Computed values

Calculations on CdIn4P4S [R3m, rhombohedral] with r2SCAN+rVV10 yield a bulk modulus B of 69 GPa.
Calculations on LiPt3AlSi5 [Imm2, orthorhombic] with r²SCAN yield an average volume per atom of 15 Å³ per atom.
With r²SCAN, we obtain for Sm2Zr2O7 [Fd-3m] a ΔEf of -3.8 eV atom⁻¹. In experiments on it, the formation enthalpy is -973 kcal/mol (298 K).
With r²SCAN, we obtain for KBa3SiS3 [Pban] a rigidity modulus of 19 GPa and an elastic modulus (E) of 47 GPa.
With r2SCAN+rVV10, we obtain for LiZnSnSbO6 [R3] an elastic modulus (E) of 242 GPa.
Calculations on NaGaO2 [Pnma, orthorhombic] with HSE yield a computed electronic band gap of 4.3 eV.
Calculations on the (10-1) surface of ReIrSi2 [P21] with r²SCAN yield a workfunction of 5.2 eV.
With r²SCAN, we obtain for half-Heusler MgCuSb [F-43m] a bulk modulus B of 75 GPa.
Calculations on the (221) surface of TmRu [Pm-3m] with r²SCAN yield a surface energy per unit area of 1.9 J m-2.
Calculations on Cs2Ba4Ag20Au3 [R3m, rhombohedral] with r2SCAN+rVV10 yield a mean specific surface energy of the Wulff polyhedron of 0.28 J m-2, a Wulff area fraction of the main facet family of 74 %, a flatness of the equilibrium crystal habit of 5.11, an elongation of the equilibrium morphology of 1, a Wulff crystal sphericity of 0.60 and a formation energy E_f of 5 nm NPs of -0.054 eV atom⁻¹.
With r²SCAN, we obtain for Hf3TaC4(100) [Pm-3m, cubic] an E_ads(H) from r2SCAN of -0.23 eV, a *NH2 adsorption energy ΔE from r2SCAN of 0.06 eV and a ΔE(H*) − ΔE(NH2*) computed with r2SCAN of -0.29 eV.
Calculations on GaAl8N9 [P3m1, trigonal] with r²SCAN yield a ΔEf of -1.5 eV atom⁻¹.